First-principles data

Calculations on ZrSi2 (Cmcm) (+2.25% uniaxial strain along [100], other dimensions held) with r2SCAN yield an average nearest-neighbor distance of 2.592 Å, a d_min(Zr–first shell) of 2.749 Å and a longest Zr–X distance (X = first-shell neighbor) of 3.011 Å. Calculations on tetragonal Co₂WSi₃ (#115) with r2SCAN yield a bulk modulus of 217 GPa. With r2SCAN, we obtain for monoclinic ZrTi₂GeO₈ (#8) (at 5 GPa) an average volume per atom of 11.7 Å^3/atom. With PBEsol, we obtain for tetragonal VMoPd₈ (#83) (on the lattice of VMoNi8) a c33 of 906.0 GPa, a c44 of 343.0 GPa, a ν_VRH of 0.360, a longitudinal sound velocity v_l (polycrystalline) of 8.271 km s⁻¹, a S-wave velocity of the polycrystalline material of 3.866 km s⁻¹ and a Debye temperature from elastic constants of 583.4 K.